Calculated properties

Task: estimate the r2SCAN result for K2SbB3O8 (space group P21/c).
Answer: formation energy -2.32 eV atom⁻¹

Q: What does r2SCAN+rVV10 give for GaSbO3 (space group R-3)?
A: The me* (DOS) is 4.4 m₀, the effective density of states in the conduction band at room temperature is 2.3e+20 per cm³, the energy offset of the second conduction band from the first is 0.81 eV, the hole mass is 0.99 m₀, the density of states effective mass of holes is 0.93 m₀ and the effective density of states in the valence band at room temperature is 2.2e+19 per cm³.

Task: estimate the r2SCAN result for LaNb2O6Cl (space group Pnma).
Answer: magnitude of e²qQ/h at the Cl site 9.82 MHz and highest-frequency Cl NQR line 5.21 MHz

Q: What does r2SCAN give for HfTiZnGa (space group I-4m2)?
A: The magnitude of e²qQ/h at the Ti site is 17.1 MHz, the highest-frequency Ti NQR line is 3.65 MHz, the electric field gradient Vzz at Zn is -5.24 ×10²¹ V/m², the asymmetry parameter η of the Zn EFG tensor is 0.04, the magnitude of e²qQ/h at the Zn site is 15.5 MHz and the highest-frequency Zn NQR line is 4.63 MHz.